GAM run on TaNb2WP4 (Pmm2), neutral Nb-on-W antisite, 32-atom cell finished: DOS within ~0.4 eV of EF = 0.322 states/eV per atom
r2SCAN+SOC run on Ir₂Si(1 1 0) surface (Fm3̄m), thickness t = 11.9 Å finished: electron work function = 5.05 eV
optB88-vdW run on Pt₂NiCuAl₆ (P3m1) finished: DOS within ~0.4 eV of EF = 0.206 states/eV per atom
vdW-DF2 run on La8Ge5Sn (I-4), Si substituting for Ge (site 1 of 2), 1 in 10 finished: DOS within ~0.4 eV of EF = 0.588 states/eV per atom